Task: estimate the RPBE result for H2O2/Al(111), clean surface (coverage 0.91 per nm², reacted: split into OH2 (on Al) and O (on Al), 1 O-O and 1 O-H bonds opened and 1 O-H bond formed).
Answer: shortest interfacial O-Al bond, adsorbate O to substrate Al 1.87 Å

Task: estimate the TASK result for N on C's site with added H near the interface of nitrided SiO2 on the polar faces of 4H-SiC (3.8 Å into the 4H-SiC from interface 1, the Si face, (0001), of 4H-SiC against nitrided SiO2) (remark: one site in one model; a metastable level in HSE06; its depth differs with its charge; the same calculation in HSE06 missed its lab check).
Answer: (+2/+1) charge transition level above the VBM of 4H-SiC 1.83 eV and (+1/0) charge transition level above the VBM of 4H-SiC 0.34 eV